Relaxed structures from a DFT study of these cases, among others:
- a bilayer of ZrSSe (S-Zr-Se from the bottom) on SnS2 in AbC AcB stacking; sites lettered from the bottom, anions in capitals, strained to a common lattice
- a bilayer of ZrSSe (S-Zr-Se from the bottom) on SnS2 in AbC BaC stacking; sites lettered from the bottom, anions in capitals, strained to a common lattice
- a bilayer of ZrSSe (S-Zr-Se from the bottom) on SnS2 midway between AbC AcB and AbC BaC stacking; sites lettered from the bottom, anions in capitals, strained to a common lattice
- a bilayer of ZrSSe (S-Zr-Se from the bottom) on SnS2 in AbC CbA stacking; sites lettered from the bottom, anions in capitals, strained to a common lattice
- a bilayer of ZrSSe (S-Zr-Se from the bottom) on SnS2 sliding from AbC AcB to AbC BaC stacking; sites lettered from the bottom, anions in capitals, strained to a common lattice
- a bilayer of ZrSSe (S-Zr-Se from the bottom) on SnS2 with its upper layer shifted 1/6 of the cell's long diagonal from AbC CbA stacking; sites lettered from the bottom, anions in capitals, strained to a common lattice
- a bilayer of ZrSSe (S-Zr-Se from the bottom) on SnS2 with its upper layer shifted 5/12 of the cell's long diagonal from AbC CbA stacking; sites lettered from the bottom, anions in capitals, strained to a common lattice
- a bilayer of ZrSSe (S-Zr-Se from the bottom) on SnS2 with its upper layer shifted 7/12 of the cell's long diagonal from AbC CbA stacking; sites lettered from the bottom, anions in capitals, strained to a common lattice

They can include metastable forms, forms that only their symmetry keeps from distorting, and reference structures, such as a clean host or a free molecule. Many lattices were held, and may come from another functional.

A free-standing sheet (3 S, 1 Se, 1 Sn and 1 Zr atoms), relaxed in r2SCAN+rVV10:
6
Lattice="3.1978 -1.8462 0 3.1978 1.8462 0 0 0 24" pbc="T T F"
S 0 0 7.194
Sn 2.132 0 8.649
S 4.264 0 10.104
S 4.264 0 13.761
Zr 2.132 0 15.168
Se 0 0 16.805

A free-standing sheet (3 S, 1 Se, 1 Sn and 1 Zr atoms), relaxed in r2SCAN+rVV10 with the layers' lateral shift held:
6
Lattice="3.1978 -1.8462 0 3.1978 1.8462 0 0 0 24" pbc="T T F"
S 0.005 0 7.319
Sn 2.135 0 8.774
S 4.256 0 10.23
S 5.333 0 13.636
Zr 3.195 0 15.043
Se 1.065 0 16.68

A free-standing sheet (3 S, 1 Se, 1 Sn and 1 Zr atoms), relaxed in r2SCAN+rVV10:
6
Lattice="3.1978 -1.8462 0 3.1978 1.8462 0 0 0 24" pbc="T T F"
S 0 0 7.47
Sn 2.132 0 8.925
S 4.264 0 10.38
S 0 0 13.485
Zr 4.264 0 14.893
Se 2.132 0 16.529

A free-standing sheet (3 S, 1 Se, 1 Sn and 1 Zr atoms), relaxed in r2SCAN+rVV10 with the layers' lateral shift held:
6
Lattice="3.1978 -1.8462 0 3.1978 1.8462 0 0 0 24" pbc="T T F"
S 6.393 0 7.451
Sn 2.13 0 8.906
S 4.268 0 10.361
S 0.532 0 13.505
Zr 4.798 0 14.912
Se 2.665 0 16.549

A free-standing sheet (3 S, 1 Se, 1 Sn and 1 Zr atoms), relaxed in r2SCAN+rVV10 with the layers' lateral shift held:
6
Lattice="3.1978 -1.8462 0 3.1978 1.8462 0 0 0 24" pbc="T T F"
S 6.394 0 7.443
Sn 2.131 0 8.898
S 4.266 0 10.353
S 1.066 0 13.512
Zr 5.33 0 14.92
Se 3.197 0 16.557

A free-standing sheet (3 S, 1 Se, 1 Sn and 1 Zr atoms), relaxed in r2SCAN+rVV10 with the layers' lateral shift held:
6
Lattice="3.1978 -1.8462 0 3.1978 1.8462 0 0 0 24" pbc="T T F"
S 0.001 0 7.478
Sn 2.132 0 8.932
S 4.262 0 10.387
S 1.601 0 13.477
Zr 5.863 0 14.885
Se 3.729 0 16.522

A free-standing sheet (3 S, 1 Se, 1 Sn and 1 Zr atoms), relaxed in r2SCAN+rVV10:
6
Lattice="3.1978 -1.8462 0 3.1978 1.8462 0 0 0 24" pbc="T T F"
S 0 0 7.513
Sn 2.132 0 8.967
S 4.264 0 10.422
S 2.132 0 13.443
Zr 0 0 14.851
Se 4.264 0 16.488

A free-standing sheet (3 S, 1 Se, 1 Sn and 1 Zr atoms), relaxed in r2SCAN+rVV10 with the layers' lateral shift held:
6
Lattice="3.1978 -1.8462 0 3.1978 1.8462 0 0 0 24" pbc="T T F"
S 6.391 0 7.33
Sn 2.129 0 8.785
S 4.271 0 10.24
S 3.194 0 13.626
Zr 1.068 0 15.033
Se 5.331 0 16.67

A free-standing sheet (3 S, 1 Se, 1 Sn and 1 Zr atoms), relaxed in rev-vdW-DF2:
6
Lattice="3.1992 -1.8471 0 3.1992 1.8471 0 0 0 24" pbc="T T F"
S 0 0 7.215
Sn 2.133 0 8.696
S 4.266 0 10.179
S 4.266 0 13.722
Zr 2.133 0 15.131
Se 0 0 16.783

A free-standing sheet (3 S, 1 Se, 1 Sn and 1 Zr atoms), relaxed in rev-vdW-DF2 with the layers' lateral shift held:
6
Lattice="3.1992 -1.8471 0 3.1992 1.8471 0 0 0 24" pbc="T T F"
S 0.006 0 7.331
Sn 2.136 0 8.812
S 4.256 0 10.295
S 5.336 0 13.606
Zr 3.196 0 15.015
Se 1.066 0 16.668

A free-standing sheet (3 S, 1 Se, 1 Sn and 1 Zr atoms), relaxed in rev-vdW-DF2:
6
Lattice="3.1992 -1.8471 0 3.1992 1.8471 0 0 0 24" pbc="T T F"
S 0 0 7.481
Sn 2.133 0 8.962
S 4.266 0 10.444
S 0 0 13.456
Zr 4.266 0 14.866
Se 2.133 0 16.518

A free-standing sheet (3 S, 1 Se, 1 Sn and 1 Zr atoms), relaxed in rev-vdW-DF2 with the layers' lateral shift held:
6
Lattice="3.1992 -1.8471 0 3.1992 1.8471 0 0 0 24" pbc="T T F"
S 6.395 0 7.461
Sn 2.131 0 8.941
S 4.27 0 10.424
S 0.532 0 13.476
Zr 4.801 0 14.886
Se 2.665 0 16.539

A free-standing sheet (3 S, 1 Se, 1 Sn and 1 Zr atoms), relaxed in rev-vdW-DF2 with the layers' lateral shift held:
6
Lattice="3.1992 -1.8471 0 3.1992 1.8471 0 0 0 24" pbc="T T F"
S 6.397 0 7.453
Sn 2.132 0 8.933
S 4.268 0 10.416
S 1.066 0 13.484
Zr 5.334 0 14.894
Se 3.198 0 16.547

A free-standing sheet (3 S, 1 Se, 1 Sn and 1 Zr atoms), relaxed in rev-vdW-DF2 with the layers' lateral shift held:
6
Lattice="3.1992 -1.8471 0 3.1992 1.8471 0 0 0 24" pbc="T T F"
S 0.001 0 7.488
Sn 2.133 0 8.968
S 4.264 0 10.451
S 1.601 0 13.449
Zr 5.865 0 14.859
Se 3.731 0 16.512

A free-standing sheet (3 S, 1 Se, 1 Sn and 1 Zr atoms), relaxed in rev-vdW-DF2:
6
Lattice="3.1992 -1.8471 0 3.1992 1.8471 0 0 0 24" pbc="T T F"
S 0 0 7.524
Sn 2.133 0 9.003
S 4.266 0 10.486
S 2.133 0 13.413
Zr 0 0 14.824
Se 4.266 0 16.477

A free-standing sheet (3 S, 1 Se, 1 Sn and 1 Zr atoms), relaxed in rev-vdW-DF2 with the layers' lateral shift held:
6
Lattice="3.1992 -1.8471 0 3.1992 1.8471 0 0 0 24" pbc="T T F"
S 6.393 0 7.339
Sn 2.13 0 8.82
S 4.274 0 10.303
S 3.196 0 13.598
Zr 1.069 0 15.007
Se 5.333 0 16.66

A free-standing sheet (3 S, 1 Se, 1 Sn and 1 Zr atoms), relaxed in optB86b-vdW:
6
Lattice="3.1941 -1.8441 0 3.1941 1.8441 0 0 0 24" pbc="T T F"
S 0 0 7.211
Sn 2.129 0 8.692
S 4.259 0 10.176
S 4.259 0 13.721
Zr 2.129 0 15.133
Se 0 0 16.788

A free-standing sheet (3 S, 1 Se, 1 Sn and 1 Zr atoms), relaxed in optB86b-vdW with the layers' lateral shift held:
6
Lattice="3.1941 -1.8441 0 3.1941 1.8441 0 0 0 24" pbc="T T F"
S 0.006 0 7.326
Sn 2.133 0 8.808
S 4.249 0 10.291
S 5.327 0 13.605
Zr 3.191 0 15.018
Se 1.065 0 16.672

A free-standing sheet (3 S, 1 Se, 1 Sn and 1 Zr atoms), relaxed in optB86b-vdW:
6
Lattice="3.1941 -1.8441 0 3.1941 1.8441 0 0 0 24" pbc="T T F"
S 0 0 7.475
Sn 2.129 0 8.956
S 4.259 0 10.439
S 0 0 13.457
Zr 4.259 0 14.87
Se 2.129 0 16.524

A free-standing sheet (3 S, 1 Se, 1 Sn and 1 Zr atoms), relaxed in optB86b-vdW with the layers' lateral shift held:
6
Lattice="3.1941 -1.8441 0 3.1941 1.8441 0 0 0 24" pbc="T T F"
S 6.385 0 7.454
Sn 2.128 0 8.935
S 4.264 0 10.417
S 0.531 0 13.478
Zr 4.793 0 14.891
Se 2.661 0 16.546

A free-standing sheet (3 S, 1 Se, 1 Sn and 1 Zr atoms), relaxed in optB86b-vdW with the layers' lateral shift held:
6
Lattice="3.1941 -1.8441 0 3.1941 1.8441 0 0 0 24" pbc="T T F"
S 6.387 0 7.446
Sn 2.129 0 8.927
S 4.261 0 10.409
S 1.065 0 13.486
Zr 5.325 0 14.899
Se 3.193 0 16.554

A free-standing sheet (3 S, 1 Se, 1 Sn and 1 Zr atoms), relaxed in optB86b-vdW with the layers' lateral shift held:
6
Lattice="3.1941 -1.8441 0 3.1941 1.8441 0 0 0 24" pbc="T T F"
S 0.001 0 7.482
Sn 2.13 0 8.963
S 4.257 0 10.446
S 1.598 0 13.449
Zr 5.856 0 14.863
Se 3.725 0 16.518

A free-standing sheet (3 S, 1 Se, 1 Sn and 1 Zr atoms), relaxed in optB86b-vdW:
6
Lattice="3.1941 -1.8441 0 3.1941 1.8441 0 0 0 24" pbc="T T F"
S 0 0 7.516
Sn 2.129 0 8.996
S 4.259 0 10.479
S 2.129 0 13.416
Zr 0 0 14.83
Se 4.259 0 16.485

A free-standing sheet (3 S, 1 Se, 1 Sn and 1 Zr atoms), relaxed in optB86b-vdW with the layers' lateral shift held:
6
Lattice="3.1941 -1.8441 0 3.1941 1.8441 0 0 0 24" pbc="T T F"
S 6.383 0 7.335
Sn 2.126 0 8.816
S 4.267 0 10.299
S 3.19 0 13.597
Zr 1.067 0 15.009
Se 5.325 0 16.664

A free-standing sheet (3 S, 1 Se, 1 Sn and 1 Zr atoms), relaxed in LDA:
6
Lattice="3.1502 -1.8188 0 3.1502 1.8188 0 0 0 24" pbc="T T F"
S 0 0 7.292
Sn 2.1 0 8.756
S 4.2 0 10.223
S 4.2 0 13.67
Zr 2.1 0 15.07
Se 0 0 16.707

A free-standing sheet (3 S, 1 Se, 1 Sn and 1 Zr atoms), relaxed in LDA with the layers' lateral shift held:
6
Lattice="3.1502 -1.8188 0 3.1502 1.8188 0 0 0 24" pbc="T T F"
S 0.005 0 7.415
Sn 2.103 0 8.879
S 4.193 0 10.347
S 5.253 0 13.546
Zr 3.147 0 14.947
Se 1.051 0 16.584

A free-standing sheet (3 S, 1 Se, 1 Sn and 1 Zr atoms), relaxed in LDA:
6
Lattice="3.1502 -1.8188 0 3.1502 1.8188 0 0 0 24" pbc="T T F"
S 0 0 7.568
Sn 2.1 0 9.033
S 4.2 0 10.501
S 0 0 13.392
Zr 4.2 0 14.794
Se 2.1 0 16.431

A free-standing sheet (3 S, 1 Se, 1 Sn and 1 Zr atoms), relaxed in LDA with the layers' lateral shift held:
6
Lattice="3.1502 -1.8188 0 3.1502 1.8188 0 0 0 24" pbc="T T F"
S 6.298 0 7.549
Sn 2.099 0 9.013
S 4.205 0 10.481
S 0.524 0 13.412
Zr 4.729 0 14.814
Se 2.623 0 16.45

A free-standing sheet (3 S, 1 Se, 1 Sn and 1 Zr atoms), relaxed in LDA with the layers' lateral shift held:
6
Lattice="3.1502 -1.8188 0 3.1502 1.8188 0 0 0 24" pbc="T T F"
S 6.299 0 7.547
Sn 2.1 0 9.011
S 4.203 0 10.479
S 1.05 0 13.413
Zr 5.253 0 14.816
Se 3.148 0 16.452

A free-standing sheet (3 S, 1 Se, 1 Sn and 1 Zr atoms), relaxed in LDA with the layers' lateral shift held:
6
Lattice="3.1502 -1.8188 0 3.1502 1.8188 0 0 0 24" pbc="T T F"
S 0.001 0 7.591
Sn 2.101 0 9.054
S 4.199 0 10.522
S 1.576 0 13.369
Zr 5.776 0 14.773
Se 3.673 0 16.41

A free-standing sheet (3 S, 1 Se, 1 Sn and 1 Zr atoms), relaxed in LDA:
6
Lattice="3.1502 -1.8188 0 3.1502 1.8188 0 0 0 24" pbc="T T F"
S 0 0 7.627
Sn 2.1 0 9.09
S 4.2 0 10.558
S 2.1 0 13.333
Zr 0 0 14.737
Se 4.2 0 16.374

A free-standing sheet (3 S, 1 Se, 1 Sn and 1 Zr atoms), relaxed in LDA with the layers' lateral shift held:
6
Lattice="3.1502 -1.8188 0 3.1502 1.8188 0 0 0 24" pbc="T T F"
S 6.296 0 7.429
Sn 2.098 0 8.893
S 4.207 0 10.361
S 3.148 0 13.533
Zr 1.052 0 14.933
Se 5.251 0 16.57

A free-standing sheet (3 S, 1 Se, 1 Sn and 1 Zr atoms), relaxed in r2SCAN+rVV10 with the layers' lateral shift held:
6
Lattice="3.1978 -1.8462 0 3.1978 1.8462 0 0 0 24" pbc="T T F"
S 3.197 1.841 7.394
Sn 2.131 -0.002 8.849
S 4.265 0.008 10.305
S 1.066 0.458 13.561
Zr 5.33 0.463 14.969
Se 3.197 0.464 16.605
